## the reaction WBr5* + SiCl3* → WBr4* + SiBrCl3* on Si-terminated tetragonal WSi2(112)
rev-vdW-DF2 results
remark: further bonds break past the saddle
breaking W-Br bond distance at the TS: 3.21 Å
TS Br···Si distance (bond formation): 3.26 Å
magnitude of the imaginary vibrational wavenumber at the saddle point, slab kept rigid: 70 cm⁻¹
net atomic Bader charges summed over the adsorbate in the transition state: -2.08 e
zero-point energy correction to the forward activation energy: -0.01 eV

## WBr5* + Al* → WBr4* + AlBr* step on the (110) surface of W
rev-vdW-DF2 results
remark: the saddle has no imaginary mode on a rigid slab; close to its periodic image, so may depend on the cell's size; further bonds break past the saddle
breaking W-Br bond distance at the TS: 2.71 Å
TS Br···Al distance (bond formation): 3.10 Å
net atomic Bader charges summed over the adsorbate in the transition state: -1.03 e